Simulation summary

amorphous InGaZnO4 (cooled at 270 K/ps), Zn atom (bonded to 4 O; 2.27 Å from the defect) at an O vacancy (charge +2; the missing O was bonded to 1 In and 2 Zn; nearest metals Zn at 1.9 Å, Zn at 2.3 Å, In at 2.4 Å, Zn at 3.3 Å and In at 3.3 Å) by r2SCAN meta-GGA (remark: not checked against measurements; a learned potential made the glass; without the cell's charged background, about 0.2 eV higher per unit of positive charge; with the core hole its sign may differ) -> Zn 1s binding energy shift without final-state effects, relative to the Zn average in the defect-free film 0.77 eV, initial-state Zn 1s core-level shift (CLS) from the same atom's binding energy in the pristine structure 0.81 eV